* one additional O atom incorporated in an amorphous Ir45Ta55 matrix, in one cell, at the highest saddle of the easiest endless path, with nearby atoms Ta 1.98, Ir 2.00, Ta 2.07, Ta 2.41 Å away: r2SCAN meta-GGA (remark: a learned potential made the glass) imaginary vibrational frequency of O in the fixed host (lowest of three modes) 44 cm⁻¹, vibrational frequency of O in the fixed host (middle of three modes) 336 cm⁻¹, vibrational frequency of O in the fixed host (highest of three modes) 673 cm⁻¹
* one additional O atom incorporated in an amorphous Ta50C25N25 matrix, in one cell, at the highest saddle of the easiest endless path, with nearby atoms Ta 1.92, Ta 2.01, Ta 2.09 Å away: r2SCAN meta-GGA (remark: a learned potential made the glass) imaginary vibrational frequency of O in the fixed host (lowest of three modes) 165 cm⁻¹, vibrational frequency of O in the fixed host (middle of three modes) 474 cm⁻¹, vibrational frequency of O in the fixed host (highest of three modes) 755 cm⁻¹
* an extra O atom in amorphous W2C, in one cell, at the highest saddle of the easiest endless path, with nearby atoms W 1.91, W 1.93, W 1.96 Å away: r2SCAN meta-GGA (remark: a learned potential made the glass) imaginary vibrational frequency of O in the fixed host (lowest of three modes) 302 cm⁻¹, vibrational frequency of O in the fixed host (middle of three modes) 661 cm⁻¹, vibrational frequency of O in the fixed host (highest of three modes) 782 cm⁻¹